Computed values

r2SCAN+rVV10 run on trigonal In4V2O7 (P-3m1) finished: density-of-states mass of the electrons = 3.58 mₑ, electron mass in the lightest direction = 1.32 mₑ, electron mass in the heaviest direction = 8.69 mₑ, electrons' distance to the next band at their edge = 0.00 eV, density-of-states mass of the holes = 0.25 mₑ, hole mass in the lightest direction = 0.14 mₑ
hybrid DFT (HSE06) run on monoclinic BaCuSbSe3 (P21/m) finished: volume = 27.5 Å³ per atom
r2SCAN+rVV10 run on GeI2 (Pnma) finished: change of the mean refractive index with pressure = 154.37 10⁻³ per GPa, largest stress-optic coefficient = 87.7 per TPa, largest acousto-optic figure of merit for longitudinal sound = 850.21 10⁻¹⁵ s³/kg, largest Brillouin figure n⁷p²/ρv = 9960.6 10⁻⁹ m² s/kg
r2SCAN+U+rVV10 run on cubic Rb2MnCl6 (Fm-3m) finished: largest atomic moment = 3.16 μB, magnetisation = 0.00 T, lead of parallel spins over the best other order = -3 meV per magnetic atom
r2SCAN+rVV10 run on hexagonal RbTaS3 (P63mc) finished: mean electron effective mass = 1.05 electron masses
PET-OMAD, Reuss's bound at 300 K, on a structure that the potential relaxed and DFT didn't run on cubic CaPd (Pm-3m) finished: Reuss bulk modulus at 300 K by a learned potential = 56.1 GPa
DFT (PBEsol) run on tetragonal Na2MgGeO4 (I-4) finished: theoretical band gap = 3.41 eV
r2SCAN+rVV10 run on tetragonal Zn2In2N3F (P-4m2) finished: net magnetic moment = 0.00 μB per atom
r2SCAN+rVV10 run on tetragonal BaPb2F6 (I4/mmm) finished: volume = 17.8 Å³ per atom
DFT (r2SCAN) run on Na2AuPb (F-43m) finished: formation energy = -0.29 eV per atom
DFT (r2SCAN) run on rhombohedral AlSbF6 (R-3) finished: net magnetic moment = 0.00 μB per atom
r2SCAN+rVV10 run on monoclinic YCCl (C2/m) finished: density = 3.82 g/cm³
DFT (r2SCAN) run on Ba6AuInN2 (P-6m2) finished: volume = 34.4 Å³ per atom
r2SCAN+rVV10 run on TlZnCrO4(OH) (Pnma) finished: net magnetic moment = 0.00 μB per atom
r2SCAN, of the electrons alone, at long wavelengths run on monoclinic KBr2Cl (C2/m) finished: birefringence = 1.406, refractive index = 2.077
DFT (r2SCAN) run on orthorhombic Cs2AlBS4 (Fddd) finished: electronic permittivity by r2SCAN = 3.51
r2SCAN, from the optical spectrum run on rhombohedral LiPd2Al4 (R-3m) finished: plasma energy of the free electrons = 7.75 eV
r2SCAN, from the optical spectrum run on tetragonal LiMgIn2 (I4/mmm) finished: plasma energy of the free electrons = 8.30 eV
r2SCAN+rVV10 run on orthorhombic CsNa2As (Pmmn) finished: volume = 33.1 Å³ per atom
r2SCAN+rVV10 run on trigonal Ti3C2Cl2 (P-3m1) finished: volume = 14.3 Å³ per atom
a fit to the RPA's screening (on r2SCAN's bands) run on orthorhombic TlInBr2 (Pmma) finished: inverse range of the screening = 1.13 Å⁻¹
hybrid DFT (HSE06) run on alpha-LiFeO2-type LiInO2 finished: theoretical least direct gap = 4.15 eV, density = 5.84 g/cm³, energy above competing phases = -35 meV/atom
time-dependent LDA run on rhombohedral RbLaS2 (R-3m) finished: main peak of electron energy loss by TDDFT = 25.1 eV
r2SCAN+rVV10 run on rhombohedral LaInTe2 (R-3m) finished: net magnetic moment = 0.00 μB per atom